Calculated properties

Formula & Space group & Case & Theory & Remark & Result \\
\hline
one Ir atom on free-standing pristine monolayer 1H-MoS2, at 4% biaxial tension & - & - & r²SCAN+rVV10 & not checked against measurements; a trap on the path costs more to leave & barrier to pass through the sheet from where it lands 0.92 eV \\
ClF₃ adsorbate on a clean MgO(100) substrate & - & coverage 0.71 per nm², reacted: split into F2Cl (on Mg) and F (on Mg), 1 Cl-F bond opened & HSE06-D3//r²SCAN+rVV10 & not checked against measurements; other products may be lower & reactive adsorption energy from the gas (negative if exothermic) -1.54 eV \\
substitutional Ge on one Si site 1.9 Å below the Si-terminated PtSi(011) surface & - & lattice constants ordered b < a < c & RPBE on rescaled rev-vdW-DF2 geometries & the same calculation in rev-vdW-DF2 missed its lab check on pure metals & substitution energy (Ge taken from solid Ge, Si returned to solid Si) 0.53 eV; segregation energy (from the like site 5.1 Å deep, negative if this site is favored) 0.03 eV \\
dysprosium-doped wurtzite AlN (25% of cation sites) & - & stress-free, Al₃₆Dy₁₂N₄₈ SQS supercell, one configuration & r²SCAN+rVV10 & not checked against measurements & lattice constant a 3.281 Å; lattice constant c 5.135 Å \\
interstitial H defect in the near-interface region of a SiO₂/4H-SiC(11̄00) stack & - & 0.1 Å into the 4H-SiC from interface 1, bonded to 1 O at charge +1, bonded to 1 O at charge -1 & HSE06 & one site in one model; the H stays a proton, with its electrons on the stack's own atoms; its depth differs with its charge & net spin moment (charge state -1) 0.00 μB; length of the H atom's shortest bond, to O (charge state -1) 0.976 Å; intrinsic atomic orbital (IAO) charge of the H atom (charge state -1) 0.39 e \\
W & Im-3m & He trapped at a vacancy, He next to 14 W, including the vacancy's formation, He taken from He gas & PBEsol on rescaled r²SCAN geometries & not checked against measurements & solution energy (without zero-point energy) 4.93 eV; solution energy (with zero-point energy from r2SCAN) 5.02 eV \\
wurtzite AlN & P63mc & Pd on Al's site, neutral, 3 unpaired electrons, 1e20 defects/cm³ & PBEsol (partly with r²SCAN force constants) + T-matrix and Boltzmann transport & the same calculation in r2SCAN missed its lab check; leaves out scattering by the defect's spin or reorientation & mean phonon-defect scattering rate from the mass change alone (2 THz) 1.6 ns⁻¹; mean phonon-defect scattering rate from the mass change alone (3 THz) 14 ns⁻¹; mean phonon-defect scattering rate from the mass change alone (4 THz) 120 ns⁻¹; mean phonon-defect scattering rate from the mass change alone (6 THz) 120 ns⁻¹; mean phonon-defect scattering rate from the mass change alone (8 THz) 65 ns⁻¹; mean phonon-defect scattering rate from the mass change alone (12 THz) 62 ns⁻¹ \\
alpha-aluminum oxide & R3̄c & F-on-O substitution (F_O), charge state +1, free-carrier scattering neglected, defect concentration 1 × 10²⁰ cm⁻³, directionally averaged & r²SCAN + T-matrix and Boltzmann transport & this method missed its lab check on dopants that give free carriers; the defect's scattering is probably a little low & reduction of the lattice thermal conductivity at 300 K 6.7 %; added thermal resistivity at 300 K 1.8 m K/kW \\
4H-silicon carbide & P6₃mc & carbon divacancy (V_C–V_C), 4H, charge state +1, S = 1/2, hexagonal and quasi-cubic C sites, approximately Cs symmetry & r²SCAN on HSE06 geometries & - & net spin on all the C atoms 0.34 electrons; net spin on all the Si atoms 0.66 electrons \\
Lu₄Ru₇Ge₆ & Im3̄m & r2SCAN lattice parameters and atomic positions & PBEsol + Boltzmann transport with a constant mean free path & the same calculation in r2SCAN missed its lab check; the mean Hall coefficient's sign depends on the scattering that is assumed & ordinary weak-field Hall coefficient at 295 K (negative if electron-like) 1.30 ×10⁻¹⁰ m³/C \\
gaseous Si(tBu)Cl3⁺ & - & doublet, cation of: (tert-butyl)trichlorosilane & ωB97X-D3(BJ) & - & Si-C distance (center to ligand) 2.205 Å; Si-Cl distance (center to ligand) 1.986 Å; C-Si-Cl angle 104 degrees; Cl-Si-Cl angle 114 degrees \\
S-covered Ru(0001) at a coverage of 4.0 S atoms/nm², starting from the clean surface & - & periodic surface cell, 0.76 nm² in area & RPBE//r²SCAN+rVV10 & r2SCAN+rVV10 missed its lab check on level shifts & work function 4.93 eV; change in work function from the unmodified surface 0.13 eV \\
loss of one H atom from adsorbed C₂H₂ to the surface, forming CHC* and H*, on Al-terminated Al₃Ta(110) & - & - & rev-vdW-DF2 & not checked against measurements & reaction energy (each species adsorbed separately) 0.60 eV \\
amorphous InGaZnO_x (In/Ga/Zn molar ratio 5/1/3) & - & O atom (bonded to 2 In, 1 Ga and 1 Zn at 1.87 to 2.43 Å), defect-free, melt-quenched sample 2 & r2SCAN & such values missed their lab check; a learned potential made the glass & quadrupole coupling C_Q of ¹⁷O 1.92 MHz; field-gradient asymmetry η 0.86 \\
alpha-quartz silica & P3₂21 & Ge-B pair (Ge_Si–B_Si), charge +1, spin 1, about C1 symmetry, nucleus: Ge with 4 O at 1.71 to 1.79 Å, part of the defect, 3.55 Å from the atom with the most spin & HSE06 & HSE06, which gave the structure, may spread the hole too far; the isotropic part lacks core polarization & isotropic ⁷³Ge hyperfine coupling a 2.43 MHz; axial ⁷³Ge hyperfine coupling b (A∥ = a + 2b) -0.23 MHz \\
monoclinic gallium(III) oxide & - & Zn-on-Ga substitution (Zn_Ga), charge 0, spin 1/2, on the Ga site with 4 O at a mean 1.84 Å, about Cs symmetry, nucleus: O with 3 Ga at 1.84 to 1.92 Å, 2.78 Å from the atom with the most spin, mean of 2 alike & DD-PBE0 on HSE06 geometries & - & isotropic ¹⁷O hyperfine coupling a -2.90 MHz; axial ¹⁷O hyperfine coupling b (A∥ = a + 2b) -3.85 MHz; quadrupole coupling eQVzz/h of ¹⁷O 6.87 MHz; net spin on the atom (in its Voronoi cell) 0.019 electrons \\